{"formula": "Pb2Sb2Te5", "sg": "P-3m1", "xc": "r²SCAN+rVV10", "area-normalized exfoliation energy [meV Å⁻²]": 19.8, "E_exf [meV per atom]": 37, "monolayer IP [eV]": 5.26}
{"formula": "monoclinic Co3 Cr1 O8", "sg": "C2/m, no. 12", "xc": "r²SCAN+U+rVV10", "area-normalized exfoliation energy [meV Å⁻²]": 22.5, "E_exf [meV per atom]": 52, "monolayer IP [eV]": 8.26, "electron affinity of an isolated layer [eV]": 7.61}
{"formula": "trigonal Bi4 Pt3 Te2", "sg": "P31m, no. 157", "xc": "r²SCAN+rVV10", "area-normalized exfoliation energy [meV Å⁻²]": 48.6, "E_exf [meV per atom]": 234, "density of states D(EF) of the free-standing layer [per eV per atom]": 0.43, "vacuum level shift ΔE_vac across the layer [eV]": 0.23, "out-of-plane distance between a layer's outermost nuclei [angstrom]": 2.73}
{"formula": "InAsS3", "sg": "Cmc21", "xc": "r²SCAN+rVV10", "area-normalized exfoliation energy [meV Å⁻²]": 16.3, "E_exf [meV per atom]": 38, "exfoliation energy from a more stable stacking [meV Å⁻²]": 17.3, "monolayer IP [eV]": 6.02}
{"formula": "Mg2CdBr6", "sg": "P-31m", "xc": "r²SCAN+rVV10", "area-normalized exfoliation energy [meV Å⁻²]": 11.8, "E_exf [meV per atom]": 51, "monolayer IP [eV]": 7.71, "electron affinity of an isolated layer [eV]": 3.10}
{"formula": "monoclinic Br6 Cr1 In1", "sg": "C2, no. 5", "xc": "r²SCAN+U+rVV10", "area-normalized exfoliation energy [meV Å⁻²]": 12.4, "E_exf [meV per atom]": 58, "monolayer IP [eV]": 7.44, "electron affinity of an isolated layer [eV]": 4.94}
{"formula": "Ta7Se12", "sg": "C2/m", "xc": "r²SCAN+rVV10", "area-normalized exfoliation energy [meV Å⁻²]": 25.6, "E_exf [meV per atom]": 41, "exfoliation energy from a more stable stacking [meV Å⁻²]": 26.1, "density of states D(EF) of the free-standing layer [per eV per atom]": 0.39, "monolayer work function [eV]": 5.59}
{"formula": "rhombohedral Cl2 H1 La1", "sg": "R3m, no. 160", "xc": "r²SCAN+rVV10", "area-normalized exfoliation energy [meV Å⁻²]": 11.8, "E_exf [meV per atom]": 42, "monolayer IP [eV]": 7.92, "electron affinity of an isolated layer [eV]": 3.19}